Calculated properties

compound, space group, functional, remark, formation enthalpy [eV/atom]
orthorhombic As2 Cs1 Mg3 P1 Zn1, "Pmm2, #25", PET-OMat-S+D3(BJ) (machine-learned potential), -, -0.57
trigonal Ge2 Sr1 Te3, "P-3m1, #164", MS0, -, -0.56
TaWMo2C4, P2/m, PET-OMat-S (machine-learned potential), -, -0.03
tetragonal Cl2 F2 Pb1 Rb2, "I4/mmm, #139", PBEsol, -, -2.12
InSnI2Br, Cm, r2SCAN, -, -0.74
monoclinic CdHg2ZnTe4 (cadmium mercury zinc telluride), "Pm, #6", PBEsol, -, -0.25
cubic ZnSn intermetallic, "Pm-3m, #221", vdW-DF3-opt2, -, 0.14
Ti2TaMoNb2C6, C2, LDA, doubtful: it includes the strain energy of another functional's geometry, -0.66
trigonal LiTlS (lithium thallium sulfide), "P3m1, #156", N12, -, -0.63
tetragonal SrSnN (strontium tin nitride), "P4/nmm, #129", PET-OMAD-S (machine-learned potential), -, -0.58
tetragonal Ti2HfNbRu4 intermetallic, "P4/mmm, #123", MACE-MPA-0 (machine-learned potential), -, -0.62
trigonal Cd3 Cu3 S2 Se4, "P-3m1, #164", PBEsol, -, -0.28
cubic Ba1 Co1 Ni1 O6 Sr1, "F-43m, #216", HSE06, doubtful, -1.56
orthorhombic Ga1 In1 Lu2 N5 Sc1, "Imm2, #44", r2SCAN, -, -1.23
orthorhombic ordered Hf0.75Ti0.25C, "Cmmm, #65", r2SCAN, -, -1.08
hexagonal Ga1 Ge1 La2 Si2, "P-6m2, #187", LDA, doubtful: it includes the strain energy of another functional's geometry, -0.69
monoclinic CdSn2Br6 (cadmium tin bromide), "C2/m, #12", r2SCAN+rVV10, -, -1.10
C15 Laves phase BaPd2, -, r2SCAN+rVV10, -, -0.66
orthorhombic Br1 Cl1 O4 Pb2 Sb2, "Amm2, #38", r2SCAN, -, -1.42
triclinic Al1 In1 Se3 Te1 Zn1, "P1, #1", LDA, -, -0.59
TiAlC, P4/nmm, LAK, doubtful: it includes the strain energy of another functional's geometry, -0.50
ZrTi3Ag4, P4mm, PBEsol, -, -0.08
rhombohedral LiMg3Zn6Al2 intermetallic, "R3m, #160", r2SCAN+D3(BJ), -, -0.13
rhombohedral Cs3 Nb1 Se3 Te1, "R3m, #160", PBEsol, -, -1.04